{"compound": "β-Ga2O3 (C2/m) with W on 2.5% of the Ga sites (9.5×10²⁰ cm⁻³)", "system": "periodic array of neutral dopants, site beside 6 O, at the undoped r2SCAN lattice, no spin-orbit coupling", "method": "LAK on r²SCAN geometries", "remark": "not checked against measurements; dopant states pin the Fermi level, so the carrier count is an estimate", "W character at the bottom of the conduction band [%]": 10, "minority-minus-majority spin splitting of the conduction band minimum (CBM) [eV]": 0.029}
{"compound": "InGaZnO4 (R3m) with W on 25% of the Ga sites (3.1×10²¹ cm⁻³)", "system": "crystal with Ga and Zn in separate layers, periodic array of neutral dopants, at the undoped r2SCAN lattice, site symmetry m, no spin-orbit coupling", "method": "TASK on r²SCAN geometries", "remark": "not checked against measurements; another form is close in energy, and other methods may prefer it; dopant states pin the Fermi level, so the carrier count is an estimate", "W character at the bottom of the conduction band [%]": 17, "minority-minus-majority spin splitting of the conduction band minimum (CBM) [eV]": 0.805}